First-principles data

- Ag2ZnSnS4 [Pc]: r2SCAN lowest ω_opt(Γ) (< 0 if imaginary) 33.59 1/cm
- tetragonal KRb3Mg4Bi4 [No. 107]: PBEsol+D3(BJ) (remark: doubtful: it includes the strain energy of another functional's geometry) E_f -0.50 eV atom⁻¹
- orthorhombic PbSeS [No. 31]: AM05 (remark: doubtful: the cell and its end members may not have kept one structure) mixing enthalpy with respect to Pnnm PbSe2 and Pnnm PbS2 10.20 meV per atom
- rhombohedral BaIrNiCu [No. 160], +0.8% biaxial strain in the (0001) plane: mBEEF mean density of states in a window of roughly ±0.2 eV centred on E_F 0.635 states/eV per atom, strain energy 2.362 meV per atom, mean in-plane normal stress in the tension-positive convention 2.383 GPa
- hexagonal Mn3SnGe2 [No. 191]: HSE12s (remark: doubtful: it relaxed to a cell whose proportions differ from the given one's by over 8%; without LO-TO splitting) top zone-centre optical mode 263 1/cm
- trigonal Sc3Zn2Ga [No. 164], +1.6% biaxial strain in the (0001) plane: PBEsol mean density of states in a window of roughly ±0.2 eV centred on E_F 0.812 states/eV per atom, strain energy 5.881 meV per atom, mean in-plane normal stress in the tension-positive convention 3.201 GPa
- tetragonal KSe8 [No. 139]: MACE-MPA-0 (machine-learned potential) atomic volume 36.0 Å³ per atom
- m-hafnium oxide, +2% uniaxial strain along [001]: HSE06 theoretical energy band gap 5.72 eV [experiment: unstrained HfO2 (monoclinic, P21/c): band gap 5.8 eV]
- triclinic Hg6S2Te3Se [No. 1]: Stillinger-Weber (force field) Hill-averaged shear modulus G_H 16.97 GPa, Young's modulus (Voigt–Reuss–Hill average) 45.76 GPa, maximum zone-centre vibrational frequency of the computational cell 335.9 1/cm, mixing enthalpy with respect to Cmc21 Hg3SSe2 and Cmc21 Hg3STe2 2.701 meV per atom, Poisson's ratio (Voigt–Reuss–Hill average) 0.349, polycrystalline longitudinal sound velocity 3.006 km s⁻¹
- LaPdAl4Ge2 [R-3m]: SevenNet-l3i5 (machine-learned potential) atomic volume 20.8 Å³ per atom
- trigonal CaZn2O3 [No. 157]: PBEsol lowest ω_opt(Γ) (< 0 if imaginary) 99.31 1/cm, one-third of the trace of the high-frequency dielectric tensor 4.353, static refractive index n(0) averaged over directions 2.086
- chalcopyrite copper indium sulfide [No. 122], -3% biaxial strain in the (100) plane: PBEsol lowest ω_opt(Γ) (< 0 if imaginary) 66.07 1/cm
- rhombohedral SrAgZnGa [No. 160]: PBEsol Debye temperature from elastic constants 224.8 K
- B3PAsSb [P3m1], at 2 GPa: r2SCAN (remark: without LO-TO splitting) top zone-centre optical mode 794 1/cm
- orthorhombic RbAgGaF5 [No. 47]: DD-RSH-CAM theoretical energy band gap 9.32 eV
- Zr2FeZn3 [R-3m]: OFR2 theoretical energy band gap 0.00 eV